Calculated properties

With Stillinger-Weber (force field), we obtain for the (10-10) face of wurtzite GaN (space group P6_3mc) (11.0 Å thick) a surface energy of 2.09 J/m².